## Ag2CrO4 (Pnma)
r2SCAN meta-GGA results
density: 5.74 g/cm³
formation energy ΔEcp relative to the most competing phases: -54 meV atom⁻¹
energy of cohesion: 4.11 eV per atom
experiment: density = 5.62 g/cm³ (298 K)

## K4Fe2O5 (potassium iron oxide) (P21/c), gap: HSE06, wavelength: 248, period: 100, width: 30, height: 150
r2SCAN with the gap of HSE06, with independent particles results
Re(ñ) of the film at 248 nm: 2.15
optical constant k of the film at 248 nm: 0.84